First-principles data

[ωB97X-D3(BJ)] gas-phase abstraction Ru(C2H5)Cp(CO)2 + F → Ru(CH3CH)Cp(CO)2 + HF: Hirshfeld atomic charge of ruthenium in product 1 = 0.33 e, distance between the newly bonded F and H atoms in the second product = 0.93 Å, Mayer bond order of the second product's new fluorine–hydrogen bond = 0.97, Hirshfeld atomic charge of F in the second reaction product = -0.22 e